First-principles data

- Ni4GeSi, film with its surfaces parallel to the (010) planes, ~10 Å thick, indexed on the ordered crystal's axes, outermost Ge replaced by Sn: DFT-LDA electronic density of states near the Fermi level (within about 0.2 eV) 0.627 states/eV per atom
- VTaC2 (P4/mmm), (110) slab, 10.9 Å slab: DFT (PBE) electronic density of states near the Fermi level (within about 0.2 eV) 0.557 states/eV per atom
- B1 SiC, (001) slab, 4.1 Å slab: r2SCAN meta-GGA electronic density of states near the Fermi level (within about 0.2 eV) 0.450 states/eV per atom
- VCl3 (R-3), 2D sheet, 1 monolayer: DFT-LDA electronic density of states near the Fermi level (within about 0.2 eV) 1.010 states/eV per atom, spin polarisation of the electronic states near the Fermi level 100 %, maximum site-projected spin moment 1.778 μB
- InBi, film with its surfaces parallel to the (100) planes, thickness of about 12 Å, with substitution of the outermost Bi by Sb: DFT (PBEsol) (remark: doubtful) electronic density of states near the Fermi level (within about 0.2 eV) 0.425 states/eV per atom
- TaTi (Pm-3m), (110) slab, 4.6 Å slab: DFT (PBE) electronic density of states near the Fermi level (within about 0.2 eV) 1.558 states/eV per atom
- Ta2Co (I4/mcm): DFT-LDA electronic density of states near the Fermi level (within about 0.2 eV) 0.869 states/eV per atom
- PdAuSn8 (C222): r2SCAN meta-GGA electronic density of states near the Fermi level (within about 0.2 eV) 0.342 states/eV per atom
- Na2CdPb (F-43m), (110) slab, 8.0 Å slab: r2SCAN meta-GGA electronic density of states near the Fermi level (within about 0.2 eV) 0.398 states/eV per atom
- KFe2As2 (I4/mmm): DFT (PBE) electronic density of states near the Fermi level (within about 0.2 eV) 0.828 states/eV per atom, spin polarisation of the electronic states near the Fermi level -64.73 %, maximum site-projected spin moment 0.962 μB
- TiSi, film with its surfaces parallel to the (100) planes, thickness of about 7 Å, with substitution of the outermost Ti by Ta: DFT-LDA electronic density of states near the Fermi level (within about 0.2 eV) 0.702 states/eV per atom
- SnSb, film with its surfaces parallel to the (100) planes, thickness of about 15 Å, with substitution of the outermost Sn by Pb: DFT (PBEsol) (remark: doubtful: the average over energy may be far from the value at the Fermi level itself, and can even change the other way) electronic density of states near the Fermi level (within about 0.2 eV) 0.446 states/eV per atom